{"formula": "Au11Bi6ReSb12Te6", "sg": "P3", "xc": "DFT (r2SCAN)", "calculated bandgap [eV]": 0.0}
{"formula": "CuP15", "sg": "P21/c", "xc": "hybrid DFT (HSE06)", "calculated bandgap [eV]": 2.0}
{"formula": "AlBaP3Th", "sg": "Cmcm", "xc": "DD-r²SCANH with spin-orbit coupling", "calculated bandgap [eV]": 1.2}
{"formula": "Cl5LaTl2", "sg": "Pnma", "xc": "DD-r²SCANH with spin-orbit coupling", "calculated bandgap [eV]": 5.0}
{"formula": "CaMg7O8", "sg": "Fmmm", "xc": "hybrid DFT (HSE06)", "calculated bandgap [eV]": 6.2}
{"formula": "CsLiO", "sg": "Cmce", "xc": "G0W0 with spin-orbit coupling", "calculated bandgap [eV]": 4.4}
{"formula": "Ga14O33Sr12", "sg": "P1", "xc": "hybrid DFT (HSE06)", "calculated bandgap [eV]": 3.7}
{"formula": "TlAgZn7Be7S16", "sg": "Cm", "xc": "r²SCANh", "calculated bandgap [eV]": 1.6}
{"formula": "Nb4XeF22", "sg": "P1", "xc": "r²SCAN+rVV10", "calculated bandgap [eV]": 3.9}
{"formula": "LaNdCu2O2Se2", "sg": "Pmma", "xc": "hybrid DFT (HSE06)", "remark": "4f levels left out", "calculated bandgap [eV]": 2.6}
{"formula": "BaPdCl6", "sg": "R-3", "xc": "hybrid DFT (HSE06)", "calculated bandgap [eV]": 2.4}
{"formula": "AsPSe3", "sg": "P21/c", "xc": "an optimally tuned hybrid with spin-orbit coupling", "calculated bandgap [eV]": 2.6}
{"formula": "O5Sc2Si", "sg": "C2/c", "xc": "hybrid DFT (HSE06)", "calculated bandgap [eV]": 6.5}
{"formula": "AgMo2O7", "sg": "P-421m", "xc": "r²SCAN+U", "calculated bandgap [eV]": 0.8}
{"formula": "Cl6Cu2Re", "sg": "R-3", "xc": "hybrid DFT (HSE06)", "calculated bandgap [eV]": 2.1}
{"formula": "Bi2MgO4", "sg": "C2/m", "xc": "hybrid DFT (HSE06)", "calculated bandgap [eV]": 3.2}
{"formula": "InMgSbTe", "sg": "Pca21", "xc": "hybrid DFT (HSE06)", "calculated bandgap [eV]": 1.8}
{"formula": "Fe2O9Y4", "sg": "P21/c", "xc": "r²SCANh", "calculated bandgap [eV]": 3.5}
{"formula": "K2CaSnSe4", "sg": "I-42m", "xc": "hybrid DFT (HSE06)", "calculated bandgap [eV]": 2.9}
{"formula": "Pd3B", "sg": "R-3c", "xc": "DFT (r2SCAN)", "calculated bandgap [eV]": 0.0, "expt.": "Pd3B (Pnma): band gap 0 eV (metallic, no gap)"}
{"formula": "Cd3Cl2S2", "sg": "R-3m", "xc": "hybrid DFT (HSE06)", "calculated bandgap [eV]": 2.3}
{"formula": "BiO4Y", "sg": "P2/c", "xc": "hybrid DFT (HSE06)", "calculated bandgap [eV]": 2.2}
{"formula": "Sc2TeS2", "sg": "Immm", "xc": "hybrid DFT (HSE06)", "calculated bandgap [eV]": 1.6}
{"formula": "Fe8RuSi8W7", "sg": "F-43m", "xc": "hybrid DFT (HSE06)", "calculated bandgap [eV]": 0.1}